Calculated properties

Q: What does rev-vdW-DF2 give for N2 adsorbed on Si-terminated TaSi2(10-12)?
A: The zero-point energy change on adsorption is 0.06 eV, the net Bader charge on the adsorbate is -0.29 e, the work function change on adsorption (one adsorbate per 1.53 nm²) is -0.03 eV and the highest harmonic wavenumber of the adsorbate is 2127 cm-1.

Q: What does rev-vdW-DF2 give for BCl₃ on the (111) surface of rhodium?
A: The zero-point energy change on adsorption is -0.01 eV, the net Bader charge on the adsorbate is -0.26 e, the work function change on adsorption (one adsorbate per 1.01 nm²) is -0.15 eV and the highest harmonic wavenumber of the adsorbate is 589 cm-1.

Q: What does rev-vdW-DF2 give for SiI₃CH₃ on the (111) surface of copper?
A: The zero-point energy change on adsorption is -0.01 eV, the net Bader charge on the adsorbate is 0.04 e, the work function change on adsorption (one adsorbate per 0.9 nm²) is -1.51 eV and the highest harmonic wavenumber of the adsorbate is 3035 cm-1.

Q: What does rev-vdW-DF2 give for CH₃NH₂/CoSi₂(110) with mixed Co/Si termination?
A: The zero-point energy change on adsorption is 0.09 eV, the net Bader charge on the adsorbate is 0.12 e, the work function change on adsorption (one adsorbate per 1.21 nm²) is -0.81 eV and the highest harmonic wavenumber of the adsorbate is 3395 cm-1.